amorphous SiO2 with 4.1 OH per nm², band of the torsion of OH bonded to Si (one mode per cell) at the reacting site after the step O-H* + O-Hf(C5H5)(NMe2)2* → (O)2Hf(C5H5)(NMe2)* + HNMe2 (earlier: HfCp(NMe2)3 binds at O-H and loses NMe2 as HNMe2), 1.5 nm² cell by r2SCAN+rVV10 (remark: such values missed their lab check in r2SCAN+rVV10; one small patch, and a learned potential made the glass; the product may have lower forms) → vibrational frequency in the harmonic approximation 810 cm⁻¹, harmonic frequency with H replaced by D 586 cm⁻¹
OH-terminated m-HfO2(-111) (terminal OH: 2.3 nm⁻², bridging OH: 2.3 nm⁻²), Cl atom (bonded to Si, and to Hf of the surface; Cl-Si 2.14 Å, Cl-surface Hf 2.99 Å) of intact adsorbed SiCl4, at a coverage of 0.76/nm² by HSE06 ΔSCF on r2SCAN+rVV10 geometries (remark: not checked against measurements; at best metastable, as a reacted form is lower) → Cl 2p3/2 binding energy shift relative to Cl bonded to Si in gas-phase SiCl4 -1.77 eV
a-In-Ga-O (cation ratio In:Ga = 3:1), In atom (bonded to 5 O; 3.77 Å from the defect) at an O vacancy holding one H (charge -1; as H on metal; the missing O was bonded to 3 In and 1 Ga; nearest metals Ga at 1.6 Å, In at 2.3 Å, In at 2.6 Å, In at 3.0 Å and In at 3.6 Å) by HSE06 on r2SCAN geometries (remark: such values missed their lab check, which had only other elements; a learned potential made the glass; it may ionize in a larger cell; metals trap two of the electrons, and in HSE06 such forms are almost never as stable as charge +1) → QCC C_Q for In-115 254 MHz
gas-phase reaction of RhCl(CO) with H2O giving the oxidative-addition product RhH(OH)Cl(CO) by ωB97M-V//ωB97X-D3(BJ) (remark: this method missed its lab check on activation energies) → ΔH‡ (298 K, singlet path, vs. separated reactants) 59.7 kJ mol⁻¹
low-density non-crystalline InGaZnO4 (mass density 5.53 g/cm³), O atom (bonded to 1 In and 2 Ga at 1.83 to 2.22 Å), melt-quench model no. 3, without defects by HSE06 on r2SCAN geometries (remark: such values missed their lab check; a learned potential made the glass) → oxygen-17 quadrupolar coupling C_Q 4.89 MHz
BaCu2P4 (Fddd), r2SCAN structure, axes a < b < c by r2SCAN + spin-orbit coupling + Boltzmann transport with a constant relaxation time (remark: the same calculation in r2SCAN missed its lab check on Hall coefficients for a constant mean free path) → weak-field ordinary Hall coefficient at 295 K with the magnetic field along the a axis -13.0 ×10⁻¹⁰ m³/C, ordinary low-field Hall coefficient RH for B ∥ b at 295 K (negative for electrons) 8.61 ×10⁻¹⁰ m³/C, initial slope dρ_H/dB of the ordinary Hall resistivity at 295 K for B ∥ c (negative if electron-like) 4.55 ×10⁻¹⁰ m³/C, 295 K ordinary Hall coeff. (low field, avg. over directions, − for electrons, + for holes) 0.053 ×10⁻¹⁰ m³/C
reaction Rh(acac)(CO)2* → Rh(CH3C(O)CHC(CH2)O)(CO)2* + H* on Rh(211), acac: acetylacetonate by RPBE//rev-vdW-DF2 → activation barrier relative to the adsorbed reactant 0.84 eV, apparent activation energy relative to the gas-phase reactant -0.84 eV
gaseous TeCl(NEtMe), name: chloro(ethylmethylamido)tellurium by B2GP-PLYP-D3(BJ)//ωB97X-D3(BJ) (remark: not checked against measurements) → vertical ionization energy 8.15 eV, vertical first electron affinity 0.15 eV, EA_ad 1.50 eV, anion vertical electron detachment energy (VEDE) 2.85 eV
B20 PtAl, crystal structure from r2SCAN by HSE06 → average carrier speed at the Fermi level 7.01 ×10⁵ m/s
In-Ga-Zn oxide (amorphous, 4:2:3 metal atomic ratio), O atom (of a hydroxyl; neighbours In at 2.13 Å (which has 5 O), Zn at 2.16 Å (4 O), In at 2.22 Å (5 O); H at 0.976 Å; 0.98 Å from the defect) at interstitial H (charge +1; as a hydroxyl; nearest metals In at 2.6 Å, In at 2.7 Å, Zn at 2.9 Å, In at 3.2 Å and In at 3.3 Å) by HSE06 on r2SCAN geometries (remark: such values missed their lab check; a learned potential made the glass) → oxygen-17 quadrupolar coupling C_Q -5.93 MHz, EFG tensor asymmetry 0.42
the gas-phase dissociative electron attachment e⁻ + HfF(NMe2) → Hf(NMe2) + F⁻ by CCSD(T)//ωB97X-D3(BJ) (remark: not checked against measurements) → reaction threshold energy from thermochemistry at 0 K 3.57 eV
fivefold site on the (100) surface of ScF3, top Sc atom (originally bonded to 5 F) carrying 1 py (py = pyridine), simulation cell with a 1.62 nm² cross-section parallel to the surface by r2SCAN+rVV10 → Bader charge of the Sc atom 2.26 e, combined Bader charge of the ligands 0.13 e, Δz of the Sc atom (positive outward) 0.08 Å, shortest scandium–surface bond length 2.00 Å, number of remaining Sc–surface bonds 5
cyclo[C(C(CH2)(CH3))CHCHC(CH2)CHCH](ads) + O(ads) → cyclo[C(C(CH)(CH3))CHCHC(CH2)CHCH](ads) + OH(ads) on Ru(0001) by r2SCAN+rVV10//rev-vdW-DF2 (remark: not checked against measurements) → ΔEr (each adsorbed species calculated separately) 0.56 eV
Al-doped m-HfO2 (space group P21/c), 6.25 cat.% Al, with 1.56% compensating and 1.56% uncompensated vacancies on the O sites, fully relaxed, single Hf30Al2O62 SQS by r2SCAN+rVV10 (remark: not checked against measurements) → shortest pseudocubic lattice parameter 5.090 Å, middle pseudocubic lattice parameter 5.134 Å, long-axis lattice parameter of the pseudocubic cell 5.264 Å
rutile tin dioxide, H substituting for O, charge state +1 by HSE06 (partly with r2SCAN force constants) + T-matrix (remark: not checked against measurements; the defect's scattering is probably a little low; a weak resonance can come from the cell's size) → resonance frequency for phonon scattering 1.9 THz
4H-silicon carbide (P63mc), Si-site vacancy, at the h site of Si, total magnetic moment 2 μ_B for q = 0 and 3 μ_B for q = -1, metastable configuration for q = 0 by HSE06 + one-dimensional multiphonon theory (remark: may be a broken-symmetry spin state; other routes probably dominate; such values missed their lab check badly, and real capture can be far faster) → direct multiphonon hole capture cross-section at room temperature, charge state -1 5.1e-19 cm², direct multiphonon hole capture cross-section at 150 K, charge state -1 6e-19 cm², direct multiphonon hole capture cross-section at 450 K, charge state -1 7.7e-19 cm², hole capture coefficient Cp at room temperature by direct multiphonon capture, initial charge state -1 4.6e-12 cm³/s, thermal activation energy of σp near 300 K, hole capture by the defect in charge state -1 0.01 eV
aluminum arsenide (AlAs), P at an interstitial site, best-case growth conditions for incorporation, μ_P = -0.24 eV with the elemental standard state as zero by r2SCAN with HSE06 band edges (remark: a lower state may be missing; not checked against measurements) → formation energy at the VBM for charge state -1 4.58 eV
gaseous ScF2, name: scandium difluoride by ωB97M-V//ωB97X-D3(BJ) (remark: not checked against measurements) → vertical ionization energy 7.12 eV, vertical first electron affinity 1.10 eV, EA_ad 1.13 eV, anion vertical electron detachment energy (VEDE) 1.17 eV
Ti(NH2)Cl adsorbed on the N/Ti termination of TiN(100) by RPBE//rev-vdW-DF2 (remark: the same calculation in rev-vdW-DF2 missed its lab check) → formation energy (reference phases: Ti(s), HCl(g), NH3(g), H2(g)) -1.87 eV
[GeF2(OH)2(H2O)2](aq) + HF(aq) = [GeF3(OH)(H2O)2](aq) + H2O by ωB97M-V/SMD//B3LYP-D4 with no outer waters (remark: not checked against measurements, and ωB97M-V/SMD's mean absolute error on binding constants is 8.1 log units) → base-10 logarithm of the equilibrium constant at 25 °C 6.3, standard reaction free energy ΔG° at 25 °C -36.1 kJ mol⁻¹
the reaction Ru(C6H6)(chd)* → Ru(cyclo[CCHCHCHCHCH])(chd)* + H* on Al-terminated RuAl(100), chd: 1,3-cyclohexadiene by RPBE//rev-vdW-DF2 (remark: this method puts whole depositions too far uphill) → ΔEr (each adsorbed species calculated separately) -1.28 eV
reaction Ti(N(CH3)2)* → Ti* + N(CH3)2* on Al-terminated γ-TiAl(110) by harmonic transition-state theory on rev-vdW-DF2 (remark: this method missed its lab check on barriers) → log10(k1/s⁻¹), forward step, T = 200 °C 2.0, log10(k1/s⁻¹), forward step, T = 300 °C 3.8, log10(k1/s⁻¹), forward step, T = 400 °C 5.1, 300 °C reverse rate constant per site at unit coverages, log10(k/s⁻¹) 9.4
osmium (Os) (P63/mmc), free-standing (11-20) nanofilm (thickness 0.69 nm), number of atomic layers N = 5 by PBEsol on rescaled r2SCAN geometries (remark: not checked against measurements) → formation energy per atom relative to the parent bulk crystal at 0 K 1.140 eV per atom, energy relative to bulk, normalised to the nominal surface area (T = 0 K) 4.48 J m⁻²
one Ir atom on a free-standing trigonal-prismatic (1H) MoS2 monolayer missing two adjacent S atoms from its upper face by rev-vdW-DF2 on r2SCAN+rVV10 geometries (remark: the same calculation in r2SCAN+rVV10 missed its lab check) → maximum binding energy over all sites, relative to the free atom (positive = bound) 5.88 eV, energy of the most strongly bound site measured from the adatom state on the pristine sheet -2.43 eV